When the (110) surface of rutile MoO2 in P42/mnm (6.9 Å film) is calculated with PET-MAD-S 1.6 (machine-learned potential), the specific surface energy is 1.31 J/m2.
We ran HSEsol on the (11-20) surface of ScPtNiGa in P63mc (10.4 Å film) (remark: doubtful: it includes the strain energy of another functional's geometry) and found that its specific surface energy is 1.76 J/m2.